{"compound": "ScIrCoSi", "space_group": "F-43m, #216", "method": "PET-OMat-S (machine-learned potential)", "shear modulus (VRH average) [GPa]": 53.13, "VRH-averaged elastic modulus E [GPa]": 145.4, "c11 [GPa]": 238.0, "c12 [GPa]": 158.1, "c44 [GPa]": 64.28, "polycrystalline Poisson's ratio ν (Hill average)": 0.369}
{"compound": "RbBiS2", "space_group": "R-3m, #166", "method": "PBEsol", "shear modulus (VRH average) [GPa]": 23.68, "VRH-averaged elastic modulus E [GPa]": 59.75, "c11 [GPa]": 76.33, "c12 [GPa]": 21.56, "c13 [GPa]": 27.68}
{"compound": "ordered Sr0.25Ca0.75S", "space_group": "Cmmm, #65", "method": "PET-OMat-S (machine-learned potential)", "shear modulus (VRH average) [GPa]": 37.10, "VRH-averaged elastic modulus E [GPa]": 90.80, "polycrystalline Poisson's ratio ν (Hill average)": 0.224, "polycrystalline longitudinal sound velocity [km s⁻¹]": 6.051, "transverse wave speed cT in a polycrystalline solid [km s⁻¹]": 3.610, "Debye temperature from elastic wave velocities [K]": 409.6}
{"compound": "ordered Mg0.375Hg0.625S0.875Se0.125", "space_group": "P3m1, #156", "method": "PET-OMat-S (machine-learned potential)", "shear modulus (VRH average) [GPa]": 17.00, "VRH-averaged elastic modulus E [GPa]": 45.79, "c11 [GPa]": 73.90, "c12 [GPa]": 42.15, "c13 [GPa]": 34.17, "c33 [GPa]": 80.73}